Compound; Space group; Method; Result
orthorhombic PuAgSrS3; Cmcm; r2SCAN meta-GGA; "Pu spin moment magnitude (with SOC) 4.57 μB; spin contribution to the total magnetic moment with SOC 4.84 μB per formula unit"
monoclinic ZnPt2; C2/m; r2SCAN meta-GGA; "width of the hyperbolic frequency range 0.00 eV; average interband ε₂ between 800 and 2500 nm 50"